When Na2B4N5H (space group Pnma) is calculated with r2SCAN, the compression modulus is 71 GPa.
We ran r2SCAN on Ca2Fe2N3 (space group C2/m, #12) and found that its compression modulus is 114 GPa.
When Sc7Ga(AsO4)8 (space group C2/m, #12) is calculated with r2SCAN, the compression modulus is 89 GPa.
We ran r2SCAN on MgTiPt2 (space group Pmmn, #59) and found that its compression modulus is 174 GPa.